First-principles data

monoclinic hafnium(IV) oxide (P21/c), complex formed by an interstitial Cu atom and S at the O position, charge +2, spin 1/2, on the O site with 3 Hf at a mean 2.08 Å, about C1 symmetry, nucleus: O with 1 Cu at 1.91 Å and 3 Hf at 2.16 to 2.20 Å, 1.91 Å from the atom with the most spin | hybrid DFT (HSE06) | smallest-magnitude principal value of the ¹⁷O hyperfine tensor: -28.4 MHz | ¹⁷O HFC principal value A_ii (second largest in magnitude): -28.7 MHz | principal component of A(¹⁷O) with the largest absolute value: -85.6 MHz | core contribution to the ¹⁷O Fermi contact term: 15.4 MHz
bixbyite yttrium sesquioxide, Sn at the Y position, charge -2, spin 1/2, on the Y site with 6 O at a mean 2.28 Å, about C3 symmetry, nucleus: O with 3 Y at 2.16 to 2.26 Å, 2.84 Å from the atom with the most spin, mean of 3 alike | hybrid DFT (HSE06) (remark: this charge is never the stable one) | smallest-magnitude principal value of the ¹⁷O hyperfine tensor: -21.1 MHz | ¹⁷O HFC principal value A_ii (second largest in magnitude): -21.1 MHz | principal component of A(¹⁷O) with the largest absolute value: -33.4 MHz | core contribution to the ¹⁷O Fermi contact term: 2.97 MHz
magnesium monoxide (MgO), complex formed by N at the O position and F at the O position, charge +1, spin 1/2, about C2 symmetry, nucleus: O with 6 Mg at 2.08 to 2.15 Å, 2.92 Å from the atom with the most spin, mean of 2 alike | hybrid DFT (HSE06) | smallest-magnitude principal value of the ¹⁷O hyperfine tensor: -2.43 MHz | ¹⁷O HFC principal value A_ii (second largest in magnitude): -2.44 MHz | principal component of A(¹⁷O) with the largest absolute value: -18.6 MHz | core contribution to the ¹⁷O Fermi contact term: 4.27 MHz
α-aluminum(III) oxide (R-3c), complex formed by Zr at the Al position and Zn at the Al position, charge -1, spin 1/2, about C1 symmetry, nucleus: O with 3 Al at 1.82 to 1.94 Å and 1 Zr at 2.09 Å, 2.09 Å from the atom with the most spin | hybrid DFT (HSE06) | smallest-magnitude principal value of the ¹⁷O hyperfine tensor: 6.48 MHz | ¹⁷O HFC principal value A_ii (second largest in magnitude): 6.84 MHz | principal component of A(¹⁷O) with the largest absolute value: -8.59 MHz | core contribution to the ¹⁷O Fermi contact term: 2.57 MHz
ordered Hf0.5Zr0.5O2 (Pc), complex formed by Y at the Hf position and N at the O position, polar orthorhombic phase, Hf and Zr in alternate (001) planes, charge +3, spin 1/2, on the O site with 2 Hf and 1 Zr at a mean 2.11 Å, about C1 symmetry, nucleus: O with 2 Zr at 2.02 to 2.20 Å and 1 Hf at 2.13 Å, 3.25 Å from the atom with the most spin | hybrid DFT (HSE06) | smallest-magnitude principal value of the ¹⁷O hyperfine tensor: -1.28 MHz | ¹⁷O HFC principal value A_ii (second largest in magnitude): -1.31 MHz | principal component of A(¹⁷O) with the largest absolute value: -6.01 MHz | core contribution to the ¹⁷O Fermi contact term: 1.08 MHz
indium gallium zinc oxide (InGaZnO4) (P2/m), complex formed by W at the In position and Mg at the Zn position, Ga and Zn ordered in rows, charge +2, spin 1/2, on the In site with 6 O at a mean 2.19 Å, about C1 symmetry, nucleus: O with 1 W at 2.01 Å, 1 Zn at 2.06 Å and 2 In at 2.22 to 2.24 Å, 2.01 Å from the atom with the most spin, the lower in isotropic coupling's size of 2 such | hybrid DFT (HSE06) (remark: sensitive to the k-mesh) | smallest-magnitude principal value of the ¹⁷O hyperfine tensor: 1.53 MHz | ¹⁷O HFC principal value A_ii (second largest in magnitude): 2.00 MHz | principal component of A(¹⁷O) with the largest absolute value: -13.7 MHz | core contribution to the ¹⁷O Fermi contact term: 2.11 MHz
monoclinic zirconium(IV) oxide (P21/c), complex formed by a vacant O site and Sr at the Zr position, charge -1, spin 1/2, on the O site with 3 Zr at a mean 2.09 Å, about C1 symmetry, nucleus: O with 4 Zr at 2.17 to 2.33 Å, 2.18 Å from the atom with the most spin | hybrid DFT (HSE06) | smallest-magnitude principal value of the ¹⁷O hyperfine tensor: -6.93 MHz | ¹⁷O HFC principal value A_ii (second largest in magnitude): -7.15 MHz | principal component of A(¹⁷O) with the largest absolute value: -21.3 MHz | core contribution to the ¹⁷O Fermi contact term: 2.58 MHz
hafnium(IV) silicate (HfSiO4) (I41/amd), complex formed by La at the Hf position and La at the Hf position, charge 0, spin 1, about C1 symmetry, nucleus: O with 1 Si at 1.65 Å and 1 Hf at 2.09 Å, with the most spin | hybrid DFT (HSE06) (remark: the defect's images may have set the spin's place) | smallest-magnitude principal value of the ¹⁷O hyperfine tensor: 18.5 MHz | ¹⁷O HFC principal value A_ii (second largest in magnitude): 19.0 MHz | principal component of A(¹⁷O) with the largest absolute value: -120 MHz | core contribution to the ¹⁷O Fermi contact term: 39.1 MHz
β-gallium sesquioxide, Mn at the Ga position, charge -1, spin 5/2, on the Ga site with 6 O at a mean 2.00 Å, about Cs symmetry, nucleus: O with 3 Ga at 1.84 to 2.03 Å and 1 Mn at 2.25 Å, 2.25 Å from the atom with the most spin, mean of 3 alike | hybrid DFT (HSE06) | smallest-magnitude principal value of the ¹⁷O hyperfine tensor: -6.55 MHz | ¹⁷O HFC principal value A_ii (second largest in magnitude): -6.59 MHz | principal component of A(¹⁷O) with the largest absolute value: -10.4 MHz | core contribution to the ¹⁷O Fermi contact term: 0.58 MHz
α-quartz SiO2 (P3221), Hf on Si's site next to N on O's site, charge +1, spin 1, about C1 symmetry, nucleus: O with 2 Si at 1.60 to 1.62 Å, 2.62 Å from the atom with the most spin | hybrid DFT (HSE06) | smallest-magnitude principal value of the ¹⁷O hyperfine tensor: -6.30 MHz | ¹⁷O HFC principal value A_ii (second largest in magnitude): -7.50 MHz | principal component of A(¹⁷O) with the largest absolute value: -14.3 MHz | core contribution to the ¹⁷O Fermi contact term: 2.12 MHz
c-diindium trioxide, complex formed by Mg at the In position and Mg at the In position, charge -1, spin 1/2, on the In site with 6 O at a mean 2.18 Å and the In site with 6 O at a mean 2.19 Å, about C1 symmetry, nucleus: O with 1 Mg at 2.10 Å and 3 In at 2.17 to 2.24 Å, 2.62 Å from the atom with the most spin | hybrid DFT (HSE06) (remark: this charge is never the stable one) | smallest-magnitude principal value of the ¹⁷O hyperfine tensor: -3.55 MHz | ¹⁷O HFC principal value A_ii (second largest in magnitude): -3.76 MHz | principal component of A(¹⁷O) with the largest absolute value: -49.2 MHz | core contribution to the ¹⁷O Fermi contact term: 13.0 MHz
A-lanthanum sesquioxide, Sc at the La position, charge +1, spin 1/2, about Cs symmetry, nucleus: O with 5 La at 2.74 to 2.80 Å and 6 O at 3.00 to 3.13 Å, with the most spin | hybrid DFT (HSE06) | smallest-magnitude principal value of the ¹⁷O hyperfine tensor: 83.9 MHz | ¹⁷O HFC principal value A_ii (second largest in magnitude): 84.4 MHz | principal component of A(¹⁷O) with the largest absolute value: -284 MHz | core contribution to the ¹⁷O Fermi contact term: 106 MHz
rutile (titanium(IV) oxide), complex formed by a vacant O site and Ga at the Ti position, charge 0, spin 1/2, about C1 symmetry, nucleus: O with 3 Ti at 1.85 to 2.02 Å, 2.02 Å from the atom with the most spin | hybrid DFT (HSE06) (remark: the defect's images may have set the spin's place) | smallest-magnitude principal value of the ¹⁷O hyperfine tensor: 0.58 MHz | ¹⁷O HFC principal value A_ii (second largest in magnitude): 8.15 MHz | principal component of A(¹⁷O) with the largest absolute value: 10.9 MHz | core contribution to the ¹⁷O Fermi contact term: -1.50 MHz
tetragonal germanium(IV) oxide, Y at the Ge position, charge 0, spin 1/2, about Cs symmetry, nucleus: O with 3 Ge at 1.87 to 1.92 Å, 2.52 Å from the atom with the most spin, mean of 2 alike | hybrid DFT (HSE06) | smallest-magnitude principal value of the ¹⁷O hyperfine tensor: 2.84 MHz | ¹⁷O HFC principal value A_ii (second largest in magnitude): 3.25 MHz | principal component of A(¹⁷O) with the largest absolute value: -17.8 MHz | core contribution to the ¹⁷O Fermi contact term: 5.44 MHz
rutile SnO2 (P42/mnm), Os on Sn's site, charge +3, spin 1/2, about D2h symmetry, nucleus: O with 1 Os at 1.89 Å and 2 Sn at 2.18 to 2.23 Å, 1.89 Å from the atom with the most spin, mean of 4 alike | hybrid DFT (HSE06) | smallest-magnitude principal value of the ¹⁷O hyperfine tensor: 4.34 MHz | ¹⁷O HFC principal value A_ii (second largest in magnitude): 6.98 MHz | principal component of A(¹⁷O) with the largest absolute value: -23.5 MHz | core contribution to the ¹⁷O Fermi contact term: 5.19 MHz